DFT results

## In3P2Sb in P3m1, S substituting for Sb, 1 in 4
DFT (r2SCAN) results
remark: doubtful
substitution energy: -0.56 eV

## TiVO4 in Pmn21, (100) surface, 3.7 Å film
DFT-PBEsol results
largest spin moment on one atom: 0.564 μB

## marcasite-type CrSb$_2$ (010), 6.9 Å thin film
DFT (r2SCAN) results
remark: not the ground state
density of states within about 0.2 eV of the Fermi level: 0.439 states/eV per atom
spin polarisation near the Fermi level: 53.47 %
largest spin moment on one atom: 3.546 μB

## Zn$_2$TeS in P$\bar{4}$m2, tetragonal
hybrid DFT (HSE06) results
calculated band gap: 1.85 eV
experiment: ZnS0.5Te0.5 (alloy): band gap = 2.36 eV

## manganese titanium selenide MnTiSe$_3$ in R3m, rhombohedral, 2D sheet, 3 ML
rev-vdW-DF2 results
remark: not the ground state
density of states within about 0.2 eV of the Fermi level: 0.652 states/eV per atom
spin polarisation near the Fermi level: 48.68 %
largest spin moment on one atom: 3.890 μB

## GaBAsSb in R3m, rhombohedral, neutral Sb monovacancy (VSb), simulation box of 28 atoms
DFT-PBEsol results
largest spin moment on one atom: 0.041 μB

## hafnium zirconium titanium nitride HfZrTi$_4$N$_6$ in P$\bar{1}$, triclinic, neutral O interstitial (O$_\text{i}$), 24-atom simulation cell, with respect to the elemental phases
MACE-MPA-0 (machine-learned potential) results
formation energy: 0.77 eV

## indium silver oxide InAg$_3$O$_2$ in R$\bar{3}$m, rhombohedral, Hg on the In site (HgIn), sublattice concentration 1/4
DFT (r2SCAN) results
density of states within about 0.4 eV of the Fermi level: 0.115 states/eV per atom

## Sn7GeSi4C4 in Cm
LAK results
density of states within about 0.4 eV of the Fermi level: 0.299 states/eV per atom

## In$_4$P$_2$AsSb in P1, triclinic, Sn on the Sb site (SnSb), sublattice concentration 1/4
DFT-PBEsol results
remark: doubtful
net spin moment of the cell: 0.125 μB
largest spin moment on one atom: 0.012 μB

## MoRu intermetallic in P$\bar{6}$m2, hexagonal
DFT-PBE results
volume: 14.8 Å³/atom

## Nb$_3$W intermetallic in Fm$\bar{3}$m, cubic, (110) facet, 4.6 Å thin film
DFT-PBE results
work function: 4.42 eV